Calculated properties

## Au3KS2 (P-3m1)
SevenNet-0 (machine-learned potential) results
ΔHf: -0.45 eV per atom

## Mg2CaLa3 (P4/mmm)
AM05 results
ΔHf: -0.04 eV per atom

## Be4CdS4Se (R3m)
PBEsol results
ΔHf: -0.86 eV per atom

## Zn6AuAg2Hf3 (Immm)
PET-OMat-S (machine-learned potential) results
ΔHf: -0.13 eV per atom